First-principles data

- bare tetragonal SrTiO3(001), SrO-ended, ordered monolayer of the phosphonic acid C6H7O3P (R-PO(OH)2 → RPO3H* + H*, R = phenyl, H* on a surface anion): rev-vdW-DF2 (remark: not checked against measurements; a small difference, which magnifies errors; at one density or more, protons moved, so the layer isn't quite the equation's product) incremental reaction energy per added molecule (3.30 → 4.95 nm⁻², negative if exothermic) -2.5 eV